First-principles data

## Pt5Se6Te4 (P3m1), Cl substituting for Se (site 4 of 6), 1 in 18
r²SCAN+D3(BJ) results
near-Fermi-level density of states (DOS, window half-width ≈ 0.4 eV): 0.309 states/eV per atom

## Fe7Zr6 (R-3m, rhombohedral)
DFT-PBEsol results
near-Fermi-level density of states (DOS, window half-width ≈ 0.4 eV): 1.083 states/eV per atom
spin polarization P close to the Fermi level: -8.01 %
Hill shear modulus: 49.93 GPa
VRH Young's modulus: 133.7 GPa
single-crystal elastic constant C11: 205.5 GPa
single-crystal elastic constant C12: 102.3 GPa

## Zr2AgIn (I4/mmm), Pb substituting for In, 1 in 8
DFT (LDA) results
near-Fermi-level density of states (DOS, window half-width ≈ 0.4 eV): 0.957 states/eV per atom

## Zr6InC (R-3), N substituting for C, 1 in 4
DFT-HSE06 results
near-Fermi-level density of states (DOS, window half-width ≈ 0.4 eV): 0.654 states/eV per atom

## RuIr2NiAl4 (P4mm), Ag substituting for Ir (14-fold site), 1 in 8
DFT-HSE06 results
near-Fermi-level density of states (DOS, window half-width ≈ 0.4 eV): 0.195 states/eV per atom

## Al2LaPd4Zn (R-3m, rhombohedral)
vdW-DF-C09 results
near-Fermi-level density of states (DOS, window half-width ≈ 0.4 eV): 0.470 states/eV per atom

## Rh7Y (Fm-3m, cubic), neutral vacancy on the yttrium sublattice (V_Y), 32-atom cell
DFT (LDA) results
near-Fermi-level density of states (DOS, window half-width ≈ 0.4 eV): 1.189 states/eV per atom

## AlGa4Pd (I4/mcm, tetragonal), neutral gallium antisite on the palladium site (Ga_Pd), 24-atom cell
HSE12 results
remark: doubtful
near-Fermi-level density of states (DOS, window half-width ≈ 0.4 eV): 0.229 states/eV per atom

## La2Mo2O7 (I41/amd), Se substituting for O (next to 2 Mo), 1 in 28
DFT-r2SCAN results
near-Fermi-level density of states (DOS, window half-width ≈ 0.4 eV): 0.233 states/eV per atom
spin polarization P close to the Fermi level: 99.85 %
total spin magnetic moment of the cell: 16 μ_B
largest on-site spin moment: 1.425 μ_B

## Sc3GeS2 (P-3m1), Bi substituting for Ge, 1 in 4
DFT-PBEsol results
near-Fermi-level density of states (DOS, window half-width ≈ 0.4 eV): 0.471 states/eV per atom

## Hf3N4Sr (P6_3/mmc, hexagonal), neutral native strontium interstitial (Sr_i), 48-atom cell
r²SCAN+SOC results
near-Fermi-level density of states (DOS, window half-width ≈ 0.4 eV): 0.214 states/eV per atom

## LaAg9Zn3 (P-1), neutral Zn vacancy (next to 10 Ag), 26-atom cell
DFT-PBEsol results
near-Fermi-level density of states (DOS, window half-width ≈ 0.4 eV): 0.394 states/eV per atom

## AuSiY (P6_3mc, hexagonal), neutral vacancy on the yttrium sublattice (V_Y), 24-atom cell
MS0 results
near-Fermi-level density of states (DOS, window half-width ≈ 0.4 eV): 0.386 states/eV per atom

## PtTe2 (P-3m1, trigonal)
rSCAN results
near-Fermi-level density of states (DOS, window half-width ≈ 0.4 eV): 0.360 states/eV per atom

## Cu4Nb5Si4 (I4/m, tetragonal)
r²SCAN+SOC results
near-Fermi-level density of states (DOS, window half-width ≈ 0.4 eV): 0.315 states/eV per atom

## D0c AlPt3
BEEF-vdW results
near-Fermi-level density of states (DOS, window half-width ≈ 0.4 eV): 0.518 states/eV per atom

## C5Nb2Si3 (P3m1, trigonal)
r²SCAN+rVV10 results
near-Fermi-level density of states (DOS, window half-width ≈ 0.4 eV): 0.327 states/eV per atom

## GeSi2Sn (P-3m1, trigonal)
DFT-PBEsol results
near-Fermi-level density of states (DOS, window half-width ≈ 0.4 eV): 0.074 states/eV per atom

## rock-salt CdO, arsenic substitutional on cadmium (As_Cd), 1 in 16
N12 results
near-Fermi-level density of states (DOS, window half-width ≈ 0.4 eV): 0.050 states/eV per atom

## Nb5W2 (I4/mmm), neutral W vacancy, 35-atom cell
DFT-HSE06 results
near-Fermi-level density of states (DOS, window half-width ≈ 0.4 eV): 0.906 states/eV per atom

## TiRh2Sn (Immm)
SG4 results
near-Fermi-level density of states (DOS, window half-width ≈ 0.4 eV): 0.604 states/eV per atom

## Hf3Rh2In3 (P31m), Zn substituting for In, 1 in 18
DFT-r2SCAN results
near-Fermi-level density of states (DOS, window half-width ≈ 0.4 eV): 0.427 states/eV per atom

## Co2Mn4Pt3 (C2/m, monoclinic)
DFT-PBEsol results
remark: doubtful
near-Fermi-level density of states (DOS, window half-width ≈ 0.4 eV): 1.231 states/eV per atom

## CaGaGeRh3 (P-6m2, hexagonal), neutral gallium antisite on the germanium site (Ga_Ge), 36-atom cell
rMS-RPBEl results
near-Fermi-level density of states (DOS, window half-width ≈ 0.4 eV): 0.477 states/eV per atom